First-principles data

1. boron monoarsenide, two-dimensional (2D) nanosheet: HSEsol calculated energy gap 1.2 eV
2. CuPtTi$_2$ in #123: RPBE calculated energy gap 0.0 eV
3. Lu$_4$O$_3$Te$_3$ in #8: GGA-PBE calculated energy gap 1.0 eV
4. ScGaAlN3 in P3m1: HSE calculated energy gap 3.8 eV
5. NbCrN$_2$ in #123, +1.6% [001] uniaxial strain: r²SCAN calculated energy gap 0.0 eV
6. rutile-type iron difluoride: PBE0 calculated energy gap 4.5 eV
7. trimagnesium diantimonide in #164, (0001) in-plane biaxial strain of -0.75%: GW (G₀W₀@PBEsol) calculated energy gap 0.6 eV; vs experimental value: unstrained Mg3Sb2 (hexagonal, P-3m1): band gap 0.82 eV
8. SnCd$_5$S$_5$Se in #156, under 0.5 GPa: r2SCAN+rVV10 calculated energy gap 1.1 eV
9. Sc$_2$GeSiO$_7$ in #8, in the unit cell of Y$_2$GeSiO$_7$: HSEsol calculated energy gap 5.7 eV
10. ZnGeN2 in R-3m: r²SCAN calculated energy gap 1.2 eV; vs experimental value: ZnGeN2 (Pna21): band gap 3.2 eV
11. VHf$_3$CN$_3$ in #38, FM spin arrangement: GGA-PBE calculated energy gap 0.0 eV
12. CsRbPt3S4 in Fmm2: HSE06@PBE calculated energy gap 2.5 eV
13. TiZrMg$_2$O$_6$ in #123, under 5 GPa: r²SCAN calculated energy gap 1.8 eV
14. aluminium antimonide, +3% [001] uniaxial strain: r²SCAN calculated energy gap 1.3 eV; vs experimental value: unstrained AlSb (F-43m): band gap 1.62 eV (300 K)
15. ZrHfN in #31: GGA-PBEsol calculated energy gap 0.0 eV
16. SrBaRu2O6 in Fm-3m, at 2 GPa: GGA-PBE calculated energy gap 0.0 eV
17. Sn3GeSSe2Te, sheet, on the lattice of Pb3GeSSe2Te: HSE calculated energy gap 1.4 eV
18. Ga4Al4P3As5 in Pm, +0.8% uniaxial strain along [010]: HSE06@PBE calculated energy gap 1.8 eV
19. thallium arsenic selenide in #160, strained +1.5% in shear between [1$\bar{1}$00] and [11$\bar{2}$0]: PBE0@PBE calculated energy gap 1.6 eV; vs experimental value: unstrained Tl3AsSe3 (R3m): band gap 1.3 eV
20. SnNbSe$_4$, two-dimensional (2D) nanosheet, in the unit cell of NbSnS$_4$: r²SCAN calculated energy gap 0.0 eV
21. Pt2Pd2GeSi3 in Pm, -1% biaxial strain in the (001) plane: GGA-PBE calculated energy gap 0.0 eV
22. HfZn3 in I4/mmm: GGA-PBEsol calculated energy gap 0.0 eV
23. BeCd2Se2Te in P3m1: GLLB-SC calculated energy gap 1.8 eV
24. Ge5S2Se3 in C2/m: r2SCAN+rVV10 calculated energy gap 0.0 eV